When Sn6SiO8 (space group P63mc) is calculated with r²SCAN, the n-type DOS effective mass is 1.0 m_0, the conduction band effective density of states Nc at 300 K is 2.5e+19 cm^-3, the ΔE to next CB is 0.55 eV, the hole effective mass mh* is 3.9 m_0, the hole DOS effective mass is 12 m_0 and the effective density of states in the valence band at 300 K is 1e+21 cm^-3.

When NaSrInCl6 (sodium strontium indium chloride) (space group P-31c) is calculated with r2SCAN+rVV10, the zz component of the Cl electric-field-gradient tensor in its principal axis system is 11.1 ×10²¹ V/m², the η of the EFG at Cl is 0.50, the modulus of the chlorine nuclear quadrupole coupling e²Qq/h is 21.9 MHz and the highest pure quadrupole resonance frequency of chlorine is 11.4 MHz.